Computed values

As measured, CuGaO2 (R-3m) has a = 2.98, c = 17.1 Å (delafossite). Calculations on delafossite copper(I) gallium oxide in R-3m with HSE yield a unit cell dimension a of 2.980 Å and a c lattice constant of 17.134 Å.
With B3LYP, we obtain for CsGdHgSe3 in Cmcm (remark: in its own antiferromagnetic order) a net magnetization of 0.00 μB per atom.
When AlN3Ti4 (P63/mmc) is measured, a = 2.99, c = 23.37 Å. Calculations on 413 MAX phase AlN3Ti4 with GGA-PBE yield a unit cell dimension a of 2.993 Å and a c lattice constant of 23.470 Å.
Calculations on BiCdClO2 in P21/m (geometry optimized at the r²SCAN+rVV10 level) with HSE yield a theoretical energy gap of 4.17 eV.